Computed values

bare Cu(111), (cyclopentadienyl)tris(dimethylamido)hafnium adsorbed on a full inhibitor layer of butanoic acid (bound by nPrCOOH → C4H7O2* + ½ H2; 6.1 per nm²), 1.48 nm² cell
functional: r2SCAN+rVV10
interatomic distance of the closest molecule–inhibitor hydrogen–hydrogen pair: 2.21 Å
h(Hf) of the precursor above the uppermost heavy atom of the unperturbed layer: 3.9 Å
net QTAIM (Bader) charge of the adsorbed species: 0.01 e

clean TiN(100) surface, bis(ethylcyclopentadienyl)ruthenium adsorbed on a full inhibitor layer of p-toluidine (bound by toluidine → C7H8N* + ½ H2; 5.6 per nm²), 1.78 nm² cell
functional: r2SCAN+rVV10
interatomic distance of the closest molecule–inhibitor hydrogen–hydrogen pair: 2.12 Å
h(Ru) of the precursor above the uppermost heavy atom of the unperturbed layer: 4.0 Å
net QTAIM (Bader) charge of the adsorbed species: 0.00 e

bare Ru(0001) slab, bis(cyclopentadienyl)dimethylhafnium adsorbed on a full inhibitor layer of acetic acid (bound by AcOH → C2H3O2* + ½ H2; 7.6 per nm²), less one molecule per cell,, 1.57 nm² cell
functional: r2SCAN+rVV10
interatomic distance of the closest molecule–inhibitor hydrogen–hydrogen pair: 2.10 Å
h(Hf) of the precursor above the uppermost heavy atom of the unperturbed layer: 4.1 Å
net QTAIM (Bader) charge of the adsorbed species: 0.01 e

bare W(110) slab, tetrakis(dimethylamido)hafnium adsorbed on a full inhibitor layer of butylsilane (bound by SiH3(nBu) → SiC4H11* + ½ H2; 4.7 per nm²), less one molecule per cell,, 1.48 nm² cell
functional: r2SCAN+rVV10
remark: the reference layer relaxed to a lower form
interatomic distance of the closest molecule–inhibitor hydrogen–hydrogen pair: 2.14 Å
h(Hf) of the precursor above the uppermost heavy atom of the unperturbed layer: 1.6 Å
net QTAIM (Bader) charge of the adsorbed species: 0.01 e